Formula	Space group	Case	Method	Remark	E_f [eV]
monoclinic ordered GeS₀.₅Te₀.₅	Cm	Ge(Te)⁰, biaxially strained by -2% in the (100) plane ({0001} in hexagonal notation), cell of 36 atoms, elemental reference states	r2SCAN	doubtful: it includes the strain energy of another functional's geometry	1.1